DFT results

When an In atom (bonded to 5 O; to 6 O without the defect; 2.30 Å from the defect) at an O vacancy (charge 0; the missing O was bonded to 3 In; nearest metals In at 1.8 Å, In at 2.3 Å, In at 2.3 Å, Ga at 3.6 Å and Zn at 3.6 Å) in amorphous InGaZnO4 of low density (5.53 g/cm³) is calculated with HSE06 on r2SCAN geometries (remark: such values missed their lab check, which had only other elements; a learned potential made the glass), the C_Q(¹¹⁵In) is -255 MHz.